Simulation summary

zincblende gallium arsenide (F4̄3m, no. 216), substitutional S on the As site neighboring a Ga-site vacancy, charge -1, spin 1/2, about Cs symmetry, nucleus: As with 4 Ga at 2.45 to 2.47 Å, 4.16 Å from the atom with the most spin, mean of 2 alike; PBEsol on HSE06 geometries (remark: rough, as it's sensitive to the k-mesh); quadrupole coupling eQVzz/h of ⁷⁵As: -5.74 MHz